## MnAlTe (space group No. 216)
TM results
remark: not the ground state
D(E) averaged from about 0.2 eV below to about 0.2 eV above E_F: 0.944 states/eV per atom
mean magnitude of the group velocity on the Fermi surface: 3.488 10⁵ m/s
degree of spin polarisation around E_F: -55.27 %
maximum atom-resolved spin moment: 3.671 μB

## MgTi₂Pd₃ (space group No. 123)
PET-OMat-S (machine-learned potential) results
lowest optical-branch frequency at the BZ center (negative for an imaginary mode): 73.46 cm-1

## Hf4Si3GeS4 (space group I-42m)
LDA results
remark: doubtful: it includes the strain energy of another functional's geometry
formation energy from the elements: -1.31 eV atom⁻¹

## Ba₂AuSb (space group No. 166)
PBEsol results
calculated band gap E_g: 0.55 eV

## K2Ag2ThS4 (space group C2/m)
r2SCAN+D4+SOC results
average volume per atom: 24.8 Å³ per atom

## Cs2PdH4 (space group P42/mnm), +1.2% uniaxial strain along [001]
PBEsol results
static dielectric constant κ: 6.3

## calcium gallate (CaGa₂O₄) (space group No. 4)
PBEsol results
electron band mass: 0.36 mₑ

## Au₂CuSi (space group No. 123)
PBEsol results
D(E) averaged from about 0.2 eV below to about 0.2 eV above E_F: 0.289 states/eV per atom
mean magnitude of the group velocity on the Fermi surface: 9.434 10⁵ m/s
G_Hill: 24.40 GPa
VRH Young's modulus: 69.43 GPa
elastic constant C11: 157.1 GPa
elastic constant C12: 140.7 GPa